## V_O–N complex near the a-HfO2/a-In2O3 interface, d_int = 5.4 Å (in a-HfO2, from interface #1)
HSE06 results
remark: one site in one model; a metastable level; the defect moves or rebonds away from this site; includes a wider rearrangement of the stack; this method missed its lab check
Et − Ev (+2/+1), a-In2O3: 1.55 eV